Calculated properties

solid-phase Ti(C12H23P)2Cl4 (with C12H23P given by the SMILES C1CCC(PC2CCCCC2)CC1), crystal of discrete molecules packed in P21/c, 2 f.u. in the primitive cell by rev-vdW-DF2 → frequency of the lowest optical mode at the Γ point 33 cm^-1